According to r2SCAN meta-GGA, tetragonal MnFeNi6 (P4/mmm) has a density of states N(E) averaged over approximately E_F ± 0.4 eV of 0.514 states/eV per atom, a DOS spin polarization near E_F of -41.41 % and a maximum local spin moment of 3.605 μB.